Calculated properties

We ran DFT (PBEsol) on FeGa (space group Pm3̄m, cubic) (on the lattice of FeAl) (remark: without LO-TO splitting) and found that its highest phonon wavenumber at q = 0 (without LO–TO splitting) is 271 cm-1.
When K2ScInI4Br2 (space group P-1) (on the lattice of Rb2ScInI4Br2) is calculated with DFT (PBEsol) (remark: without LO-TO splitting), the highest phonon wavenumber at q = 0 (without LO–TO splitting) is 236 cm-1.
When TiRu₃ (space group Pm3̄m, cubic) is calculated with optB88-vdW (remark: without LO-TO splitting), the highest phonon wavenumber at q = 0 (without LO–TO splitting) is 226 cm-1.
We ran DFT (PBEsol) on ZnAlSbTe (space group R3m, rhombohedral) (+1% uniaxial strain along [1-100]) (remark: without LO-TO splitting) and found that its highest phonon wavenumber at q = 0 (without LO–TO splitting) is 317 cm-1.